At the DFT (PBEsol) level, IGZO (InGaZnO4) [#160] (+1.2% biaxial strain in the (0001) plane) shows a strain normal to the (0001) plane of -1.174 %. At the AM05 level, AsLiO6Zr2 [#123] shows a calculated band gap of 0.48 eV.